Simulation summary

Task: estimate the HSE06 result for N_i in alpha-aluminium oxide [R-3c] (charge +1, spin 1, about C1 symmetry, nucleus: O with 4 Al at 1.84 to 2.01 Å, 2.57 Å from the atom with the most spin) (remark: a lower, rearranged state exists; the ground state is unsure).
Answer: isotropic ¹⁷O HFCC -6.69 MHz, b(¹⁷O) in A∥ = a + 2b -3.21 MHz, ¹⁷O CQ 2.67 MHz, nuclear quadrupole coupling asymmetry η 0.18, N↑ − N↓ in the atom's Voronoi cell 0.033 electrons and net s-electron spin within the atom's projector augmented-wave sphere 0.002 electrons

Task: estimate the DD-PBE0 on HSE06 geometries result for Nb_Si in α-quartz silicon dioxide [P3_221] (charge 0, spin 1/2, about C2 symmetry, nucleus: O with 1 Si at 1.61 Å and 1 Nb at 1.89 Å, 1.89 Å from the atom with the most spin, mean of 2 alike).
Answer: isotropic ¹⁷O HFCC 1.22 MHz, b(¹⁷O) in A∥ = a + 2b -7.19 MHz, ¹⁷O CQ -3.16 MHz and N↑ − N↓ in the atom's Voronoi cell 0.052 electrons

Q: What does HSE06 give for Mn_Hf in m-hafnium dioxide (charge +2, spin 5/2, about C1 symmetry, nucleus: O with 3 Hf at 2.05 to 2.12 Å, 5.23 Å from the atom with the most spin)?
A: The isotropic ¹⁷O HFCC is -2.68 MHz, the b(¹⁷O) in A∥ = a + 2b is -3.09 MHz, the ¹⁷O CQ is -0.75 MHz, the nuclear quadrupole coupling asymmetry η is 0.86, the N↑ − N↓ in the atom's Voronoi cell is 0.088 electrons and the net s-electron spin within the atom's projector augmented-wave sphere is 0.002 electrons.

Q: What does PBEsol on HSE06 geometries give for Cu_Zr in monoclinic zirconium oxide (charge +1, spin 1, about C1 symmetry, nucleus: O with 3 Zr at 2.08 to 2.19 Å and 1 O at 2.30 Å, 4.96 Å from the atom with the most spin) (remark: a lower, rearranged state exists)?
A: The isotropic ¹⁷O HFCC is -16.0 MHz, the b(¹⁷O) in A∥ = a + 2b is -20.6 MHz, the ¹⁷O CQ is -3.72 MHz and the N↑ − N↓ in the atom's Voronoi cell is 0.265 electrons.